Q: What does AM05 give for Hf3B2N (P-3m1, no. 164)?
A: The computed band gap E_g is 0.00 eV.